{"compound": "AlGaAs2", "space_group": "Cm", "system": "(010) surface, 9.9 Å film", "method": "HSE06@PBE", "calculated lowest direct band-gap energy E_dir [eV]": 2.330}
{"compound": "AlGaAsSb(11-20) slab", "space_group": "No. 156", "system": "8.3 Å film", "method": "DFT-HSE06", "calculated lowest direct band-gap energy E_dir [eV]": 1.982}